Computed values

wurtzite AlN (P6$_3$mc), K$_\text{Al}$, charge -1, spin 1/2, about Cs symmetry, nucleus: Al with 4 N at 1.87 to 1.91 Å, 1.91 Å from the atom with the most spin | PBEsol on HSE06 geometries (remark: the isotropic part lacks core polarization) | ²⁷Al Fermi contact coupling A$_{iso}$: -15.4 MHz | ²⁷Al dipolar hyperfine coupling b (A$_∥$ = a$_{iso}$ + 2b): 0.66 MHz
theta-Al$_2$O$_3$, Hf$_\text{Al}$–H$_\text{i}$ pair, charge -1, spin 1/2, on the Al site with 6 O at a mean 1.93 Å, about Cs symmetry, nucleus: Al with 6 O at 1.86 to 2.06 Å, 3.13 Å from the atom with the most spin, mean of 2 alike | DD-PBE0 on HSE06 geometries (remark: the isotropic part lacks core polarization) | ²⁷Al Fermi contact coupling A$_{iso}$: 17.7 MHz | ²⁷Al dipolar hyperfine coupling b (A$_∥$ = a$_{iso}$ + 2b): 0.97 MHz